Calculated properties

Crystal	Functional	Remark	Thermodynamic energy threshold E_thr at 0 K [eV]
dissociative ionization of gaseous GaCl(NH2)2 into Ga(NH2)2 + Cl⁺ + 2 e⁻ by electron impact	r2SCAN-D4//ωB97X-D3(BJ)	not checked against measurements	17.53